{"compound": "indium gallium oxide (amorphous, 2 In per 1 Ga)", "system": "In atom (bonded to 6 O; 3.57 Å from the defect) at interstitial H (charge +1; as a hydroxyl; nearest metals Ga at 2.5 Å, Ga at 2.6 Å, Ga at 2.6 Å, In at 2.8 Å and In at 2.9 Å)", "method": "LAK on r2SCAN geometries", "remark": "such values missed their lab check, which had only other elements; a learned potential made the glass; the sign means little, as η is near 1", "QCC C_Q for In-115 [MHz]": -239}
{"compound": "gas-phase dissociative electron attachment e⁻ + SnMe3(tBu) → SnMe3⁻ + tBu", "method": "ωB97M-V//ωB97X-D3(BJ)", "remark": "not checked against measurements", "thermodynamic threshold energy at 0 K [eV]": 1.03}
{"compound": "non-crystalline In–Ga–Zn oxide with [In]:[Ga]:[Zn] = 2:1:1", "system": "Ga atom (bonded to 5 O and 1 H; to 5 O without the defect; 2.05 Å from the defect) at interstitial H (charge -1; as H on metal; nearest metals Zn at 1.5 Å, Ga at 2.1 Å, In at 2.6 Å, In at 3.2 Å and Ga at 3.5 Å)", "method": "DFT-r2SCAN", "remark": "not checked against measurements; a learned potential made the glass; usually not the lowest form at this charge; without the cell's charged background, about 0.2 eV higher per unit of positive charge; with the core hole its sign may differ", "Ga 1s binding energy shift without final-state effects, relative to the Ga average in the defect-free film [eV]": 0.11, "initial-state ΔBE(Ga 1s) vs. the same atom without the defect [eV]": -0.09}
{"compound": "the aqueous oxidation of the Ge-H bond of Ge(SiH3)2(OH)-H (a cluster model of SiGe) by HO2⁻", "system": "3 further explicit waters, etchant at 1 mol/L, multistep oxidation", "method": "ωB97M-V/C-PCM//B3LYP-D4", "remark": "this method missed its lab check; probably too high, as this functional overestimates saddles with a long O-O bond; ωB97M-V's barriers for Ge and SiGe are far above those from measured etch rates", "ΔG‡(25 °C, largest rise from reactants or any earlier minimum) [kJ mol⁻¹]": 113.8, "log10(k_Eyring/s⁻¹) per bond at 25 °C with 1 mol/L etchant": -7.1}
{"compound": "c-CeO2(111) (fluorite, Fm-3m, free-standing slab, 6 cation layers)", "system": "no adsorbates", "method": "one-shot HSE06 on r2SCAN+rVV10 orbitals and geometries", "remark": "not checked against measurements; one-shot gaps come out too wide in this compound; the k-mesh can miss a band edge", "electron affinity averaged over both surfaces [eV]": 2.76, "calculated electronic band gap (counting any surface states) [eV]": 4.4}
{"compound": "m-phase HfO2(010) film between TiN(001) contacts with 3.7 added oxygen atoms per square nanometer", "system": "added O atom (bonded to 5 Ti at 2.10 to 2.24 Å; in the electrode's outer plane) at O on N's site (in the electrode's outer plane) in a stack", "method": "r2SCAN ΔSCF", "remark": "atoms' shifts narrowly missed their lab check; one small model of the interface; the oxide's binding energies are probably too high", "O 1s core-level binding energy referenced to EF and calibrated against one experimental peak [eV]": 530.63}
{"compound": "gaseous Zr(NMe2)", "system": "name: (dimethylamido)zirconium", "method": "ωB97M-V//ωB97X-D3(BJ)", "remark": "a ground state's spin is unsure", "electronic energy of the quartet relative to the doublet [eV]": 0.33}
{"compound": "amorphous In-Zn oxide (In:Zn = 1:3)", "system": "O atom (neighbours Zn at 1.97 Å (which has 5 O), In at 2.06 Å (3 O), In at 2.28 Å (6 O); 3.36 Å from the defect) at an O vacancy (charge +1; the missing O was bonded to 2 In and 2 Zn; nearest metals In at 1.8 Å, In at 2.3 Å, Zn at 2.5 Å, Zn at 2.9 Å and Zn at 2.9 Å)", "method": "LAK on r2SCAN geometries", "remark": "a learned potential made the glass; it may ionize in a larger cell; this form is never the stable one in HSE06", "spin-up minus spin-down s-electron count in the atomic PAW sphere [electrons]": 0.005, "p-electron spin moment of the atom within its PAW sphere [electrons]": 0.079}
{"compound": "amorphous SiO2 with 4.1 OH/nm²", "system": "reaction [C2F3O2]* + MoCl5 → Cl* + [C2F3O2]MoCl4 at a full inhibitor layer of CF3COOH (bound by CF3COOH + OH* → C2O2F3* + H2O; 3.4 per nm²), supercell area of 1.45 nm²", "method": "r2SCAN+rVV10", "remark": "not checked against measurements; one patch of a glass that a learned potential made; the slab has a lower form", "transition-state energy relative to the separated reactants [eV]": 1.18, "reaction barrier from the adsorbed state [eV]": 1.86, "ΔE, separated reactants → adsorbed products [eV]": -0.01, "reaction energy including product desorption, relative to the separated reactants [eV]": 0.27}
{"compound": "F incorporated at one Si lattice site in the surface plane of CoSi(100) with mixed Co–Si termination", "system": "structural relaxation displaces fluorine from the site", "method": "rev-vdW-DF2", "remark": "this method missed its lab check on pure metals", "energy of the impurity at this site relative to the same kind of site 4.4 Å deep (negative means more stable here) [eV]": -2.84}
{"compound": "aqueous conversion of [CoCl4(H2O)2]⁻ (octahedral, singlet) to [CoCl4(H2O)]⁻ (trigonal bipyramidal, quintet)", "system": "water in the balanced reaction taken as liquid", "method": "LC-ωPBE-D3(BJ)/SMD//B3LYP-D4 with no outer waters", "remark": "not checked against measurements; a closed shell was kept, though an open one is lower; a structure keeps a stray imaginary mode", "standard Gibbs energy change (ΔG°, 25 °C) [kJ mol⁻¹]": -4.9}
{"compound": "Si", "space_group": "Fd-3m", "system": "ordered alloy formed by replacing 1 out of every 16 Si atoms with As, charge-neutral Si15As cell with F-43m symmetry, under [111] uniaxial tensile stress, remaining stresses zero", "method": "DFT-r2SCAN", "ε_trans along [1-10] at ε_axial = +15% [%]": -1.9, "ε_trans along [1-10] at ε_axial = +17.5% [%]": -2.0, "ε_trans along [1-10] at ε_axial = +20% [%]": -2.0, "ε_trans along [1-10] at ε_axial = +22.5% [%]": -1.9}
{"compound": "Si–N bond-breaking reaction between OH⁻ and Si(OH)2-NH in the Si3N4 model ring Si(OH)2NH(SiH2NH) under aqueous conditions", "system": "associative attack at 1 molar etchant, with 3 more water molecules included explicitly", "method": "LC-ωPBE-D3(BJ)/SMD//B3LYP-D4", "remark": "this method missed its lab check", "free energy of the pre-reaction complex with respect to the isolated reactants at 25 °C [kJ mol⁻¹]": 3.6, "free energy of the Si–O bond-forming transition state TS1 relative to the isolated reactants at 25 °C [kJ mol⁻¹]": 47.3, "ΔG(separated reactants → intermediate adduct) at 25 °C [kJ mol⁻¹]": 1.7, "relative Gibbs energy of the post-reaction complex (25 °C, separated reactants as zero) [kJ mol⁻¹]": -100.9}
{"compound": "non-crystalline In–Ga–Zn oxide with [In]:[Ga]:[Zn] = 2:1:3", "system": "O atom (bonded to 2 In and 2 Zn; 3.20 Å from the defect) at an O vacancy holding one H (charge -1; as H on metal; the missing O was bonded to 1 In and 2 Zn; nearest metals Zn at 1.9 Å, Zn at 2.2 Å, In at 2.4 Å, In at 2.8 Å and Zn at 3.1 Å)", "method": "LAK on r2SCAN geometries", "remark": "such values missed their lab check; a learned potential made the glass; it may ionize in a larger cell; metals trap two of the electrons, and in HSE06 such forms are almost never as stable as charge +1", "¹⁷O QCC (C_Q) [MHz]": 3.44}
{"compound": "gas-phase reaction Sc(Me-amd)3 → Sc(CH3NC(CH3)NCH2)(Me-amd) + HMe-amd", "system": "HMe-amd: N,N'-dimethylacetamidine, Me-amd: N,N'-dimethylacetamidinate", "method": "ωB97M-V//PBE0-D3(BJ)", "remark": "not checked against measurements", "molar enthalpy of reaction at 298 K [kJ mol⁻¹]": 298.7}
{"compound": "polar orthorhombic (Pca21) Hf0.5Zr0.5O2 with Ca on 3.12% of the cation sites and compensating vacancies on 1.56% of the O sites", "system": "(001) film at -1% biaxial strain, one quasi-random Zr16Hf15CaO63 cell, uniform polarization reversal through the tetragonal structure", "method": "DFT-r2SCAN", "remark": "the same calculation in r2SCAN+rVV10 missed its lab check; real films switch at far lower fields", "intrinsic coercive field for forward switching, from the steepest slope of the energy path [MV/cm]": 10.3, "intrinsic Ec from the steepest slope of the path (backward) [MV/cm]": 8.7}
{"compound": "reaction iPr-amd* → CH3CH(CH3)NCCH3* + CH3CH(CH3)N* on Si-terminated CoSi2(111)", "system": "iPr-amd: N,N'-diisopropylacetamidinate", "method": "rev-vdW-DF2", "remark": "this method missed its lab check", "forward activation barrier from the adsorbed reactant [eV]": 0.92}
{"compound": "Ta", "space_group": "Im-3m", "system": "stretched along [110], otherwise unconstrained", "method": "DFT-r2SCAN", "remark": "not checked against measurements; approximate; only a few wavevectors were tested", "critical true stress σc (phonon instability occurs first) [GPa]": 11.4, "tensile ε_eng at instability onset [%]": 7.5}
{"compound": "clean Ru(0001)", "system": "reaction Ru(chd)(CO)3 → Ru(chd)(CO)2* + CO* (Ru(chd)(CO)3 = tricarbonyl(1,3-cyclohexadiene)ruthenium) at a full inhibitor layer of trimethoxy(propyl)silane (bound by Si(nPr)(OMe)3 → SiC6H15O3* + ½ H2; 1.9 per nm²), 1.57 nm² supercell, gas pressure 10 Pa", "method": "transition-state theory on optB88-vdW//r2SCAN+rVV10", "remark": "not checked against measurements; from a constrained structure, not a true saddle; the inhibitors move aside, over an unknown barrier; the rate leaves out the wait in a deeper state, so may be far too fast; the top may be a constrained point on the way into the layer; with estimated vibrations", "Arrhenius activation energy of the surface reaction starting from the adsorbed state at 250 °C [eV]": 1.45, "decadic logarithm of the rate coefficient in s⁻¹ for reaction out of the adsorbed state at 250 °C": -1.9, "log10 of the backward rate constant (s⁻¹) at 250 °C": -10.6, "base-10 logarithm of the reactive sticking coefficient, 250 °C": -13.0}
{"compound": "hexagonal La2O3", "system": "zirconium-oxygen pair (Zr(La)–O(i)), charge -1, C3 but nearly C3v symmetry, local vibrational mode: the highest of 2, an asymmetric Zr-O-O stretch", "method": "PBEsol at r2SCAN's lattice", "remark": "its lab check passed, but had no case like this", "wave number within the harmonic approximation [cm⁻¹]": 712}
{"compound": "dissociation of adsorbed Cp into adsorbed cyclo[CCHCHCHCH] and an adsorbed H atom on Rh(211)", "method": "r2SCAN+rVV10//rev-vdW-DF2", "remark": "the same calculation in rev-vdW-DF2 missed its lab check; the slab's lower magnetic state isn't used", "forward activation barrier from the adsorbed reactant [eV]": 0.64}
{"compound": "amorphous Ta2O5 with 4.7 OH/nm²", "system": "reaction O-H* + Ru(tmm)(CO)3 → O-Ru(CO)3(tmm·H)* (Ru(tmm)(CO)3 = tricarbonyl(trimethylenemethane)ruthenium), supercell area of 1.27 nm²", "method": "rev-vdW-DF2//r2SCAN+rVV10", "remark": "r2SCAN+rVV10 missed its lab check on barriers; a lower path may exist; one patch of a glass that a learned potential made; the slab has a lower form", "reaction barrier from the adsorbed state [eV]": 1.08, "transition-state energy relative to the separated reactants [eV]": 0.33}
{"compound": "clean TiN (100) facet", "system": "reaction Ru(tmm)(CO)3 → Ru(tmm)(CO)2* + CO* (Ru(tmm)(CO)3 = tricarbonyl(trimethylenemethane)ruthenium) at a full inhibitor layer of methanethiol (bound by MeSH → CH3S* + ½ H2; 6.2 per nm²), 1.78 nm² supercell, gas pressure 10 Pa", "method": "transition-state theory on rev-vdW-DF2//r2SCAN+rVV10", "remark": "not checked against measurements; from a constrained structure, not a true saddle; with estimated vibrations", "decadic logarithm of the rate coefficient in s⁻¹ for reaction out of the adsorbed state at 250 °C": -4.3}
{"compound": "β-ZrF4(100)", "system": "ligand transfer F* + SiHCl(CH3)2 → Cl* + SiHF(CH3)2, which hands Cl to a top Zr atom (originally bonded to 6 F), 1.54 nm² cell", "method": "r2SCAN+rVV10", "r(Cl-Zr) at the TS, bond formed [angstrom]": 2.50, "r(Si-F) at the TS, bond formed [angstrom]": 2.04, "Si-Cl separation at the saddle point (bond broken in the reaction) [angstrom]": 2.53, "F-Zr separation at the saddle point (bond broken in the reaction) [angstrom]": 2.06, "lower bound on the imaginary frequency of the first-order saddle point [cm⁻¹]": 207}